Calculated properties

With a learned potential (on structures that it relaxed and DFT didn't), we obtain for MgSi23 (space group Pm-3n) (ion: H, by: interstitial, directions: 1) a lowest barrier to long-range interstitial H migration from a machine-learned interatomic potential of 0.93 eV.
Calculations on clinopyroxene CaFeO6Si2 (ion: H, by: interstitial, directions: 1) with a learned potential (on structures that it relaxed and DFT didn't) yield a lowest barrier to long-range interstitial H migration from a machine-learned interatomic potential of 0.221 eV.
With a learned potential (on structures that it relaxed and DFT didn't), we obtain for Mg3TiO2(BO3)2 (space group Pmc21) (ion: H, by: interstitial, directions: 1) a lowest barrier to long-range interstitial H migration from a machine-learned interatomic potential of 0.13 eV.